* CaCuP2 (Cmcm): GGA-PBEsol ΔH_f -0.7 eV atom⁻¹
* Ta3NbV2N3 (P1): GGA-PBEsol ΔH_f -1.0 eV atom⁻¹
* zeta-V4C3: GGA-PBEsol ΔH_f -0.6 eV atom⁻¹
* ordered VNi5As0.5P0.5 (I4/mmm): GGA-PBEsol ΔH_f -0.3 eV atom⁻¹
* Co4Pt3Ni (Immm): MACE-MPA-0 (machine-learned potential) ΔH_f -0.1 eV atom⁻¹
* Sb6SSe3Te5 (Cm): LDA (remark: doubtful: it includes the strain energy of another functional's geometry) ΔH_f -0.2 eV atom⁻¹
* Li3SmBi2 (P-3m1): SevenNet-0 (machine-learned potential) ΔH_f -0.7 eV atom⁻¹
* W3Ag2 (C2/m): rMS-RPBEl (remark: doubtful: it includes the strain energy of another functional's geometry) ΔH_f 0.6 eV atom⁻¹
* RuIr (P-3m1): r²SCAN ΔH_f 0.0 eV atom⁻¹
* NiBiO4 (I41md): GGA-PBEsol ΔH_f -0.8 eV atom⁻¹
* Fe2Pd8Sb (C2/m): GGA-PBEsol ΔH_f -0.2 eV atom⁻¹
* Sr3AsBi (Pmmn): WC (remark: doubtful: it includes the strain energy of another functional's geometry) ΔH_f -1.0 eV atom⁻¹
* SrNiSn2Pb (Imm2): OFR2 (remark: doubtful: it includes the strain energy of another functional's geometry) ΔH_f -0.4 eV atom⁻¹
* BeCd4Se5 (I-4): WC (remark: doubtful: it includes the strain energy of another functional's geometry) ΔH_f -0.6 eV atom⁻¹
* LaIr2Ge (I41/amd): MACE-MPA-0 (machine-learned potential) ΔH_f -0.8 eV atom⁻¹
* Sr2LaFeO6 (Fm-3m): GGA-PBEsol (remark: not the ground state) ΔH_f -2.4 eV atom⁻¹
* NbWCo10Pt2Al2 (Imm2): r²SCAN ΔH_f -0.1 eV atom⁻¹
* SrMgBiI (R-3m), nanosheet, 1-layer: SCAN (remark: doubtful: it includes the strain energy of another functional's geometry) ΔH_f -1.2 eV atom⁻¹
* CaMg3O12 (C2): GGA-PBEsol ΔH_f -1.3 eV atom⁻¹
* PbBiO2F (P21/m): LDA (remark: doubtful: it includes the strain energy of another functional's geometry) ΔH_f -1.6 eV atom⁻¹
* Si8C2Sn3Ge3 (C2): r²SCAN ΔH_f 0.3 eV atom⁻¹
* Hf2NbC3 (I4/mmm): r²SCAN ΔH_f -1.0 eV atom⁻¹
* B2CV6 (R-3): r2SCAN-L ΔH_f -0.3 eV atom⁻¹
* Y5Ir2O12 (C2/m): SevenNet-0 (machine-learned potential) ΔH_f -2.6 eV atom⁻¹
* CaFeO2Br (C2/m): GGA-PBEsol ΔH_f -1.9 eV atom⁻¹
* CaPd2InGa (P4/nmm): MS-B86bl (remark: doubtful: it includes the strain energy of another functional's geometry) ΔH_f -0.7 eV atom⁻¹
* CuPdAu7 (P312): HSE06 (remark: doubtful: it includes the strain energy of another functional's geometry) ΔH_f -0.1 eV atom⁻¹
* lanthanum diselenide (LaSe2) (P21/c): MACE-MPA-0 (machine-learned potential) ΔH_f -1.8 eV atom⁻¹
* Ga3SeS2 (Cm), nanosheet, 1-layer: PET-OMAD-S+D3(BJ) (machine-learned potential) ΔH_f -0.6 eV atom⁻¹
* Y3ScBiTe3 (Amm2): LDA ΔH_f -1.3 eV atom⁻¹
* YbGa2Al2 (I4/mmm): rVV10 (remark: doubtful: it includes the strain energy of another functional's geometry) ΔH_f -0.3 eV atom⁻¹
* Ti2Pt2S6TeSe (P1): MACE-MPA-0+D3(BJ) (machine-learned potential) ΔH_f -0.8 eV atom⁻¹